| compound | system | theory | remark | reaction energy (each species adsorbed separately) [eV] |
|---|---|---|---|---|
| CH3CH* → CH3* + CH* on Al-terminated θ-CuAl2(001) | - | optB88-vdW//rev-vdW-DF2 | not checked against measurements | -0.21 |
| the reaction H2* → 2 H* on Mo(110) precovered with 10.7 F per nm² | 1.12 nm² cell | RPBE//rev-vdW-DF2 | not checked against measurements; an adsorbed state may be short-lived; the layer has a lower arrangement that the search missed | -0.89 |